Calculated properties

Within r2SCAN+rVV10 on rescaled rev-vdW-DF2 geometries, a layer of atomic O on the Si-terminated tetragonal WSi2(112) surface (4.8 oxygen atoms per square nanometer) (remark: the same calculation in rev-vdW-DF2 missed its lab check on pure metals) is found to have a mean adsorption energy per O atom (O taken from gaseous H2O minus H2, negative if exothermic) of -1.23 eV.